Simulation summary

crystal	space group	system	functional	result
Zr2V2CN3	Cmmm	on the lattice of Ti2V2CN3	GGA-PBEsol	density of electronic states g(E) within roughly 0.2 eV on either side of the Fermi level 0.481 states/eV per atom
Na2CdBr4	Cmmm	-2.25% uniaxial strain along [001], other dimensions held	LDA	E_strained − E_unstrained 2.161 meV atom⁻¹; stress along the uniaxial loading direction (positive for tension) -1.090 GPa
IrFe₃Hf₄	P4/mmm	-	MACE-MPA-0 (machine-learned potential)	E_f -0.48 eV per atom
2H-ZnSe	-	-1.5% uniaxial deformation along [11̄00]	Stillinger-Weber (force field)	E_strained − E_unstrained 1.154 meV atom⁻¹; stress along the uniaxial loading direction (positive for tension) -1.073 GPa